First-principles data

bulk solid phase of LaF3 (P-3c1), etch reaction LaF3(s) + Hhfac(g) → LaF2(hfac)(g) + HF(g)
functional: r2SCAN+rVV10
overall reaction energy per atom removed: 4.06 eV

reaction Ru(CH2C(CH)CH2)(CO)3* → Ru(CO)3* + CH2C(CH)CH2* on Ru/Si-terminated CsCl-type RuSi(110)
functional: rev-vdW-DF2
remark: this method missed its lab check
activation barrier from the adsorbed reactant: 0.91 eV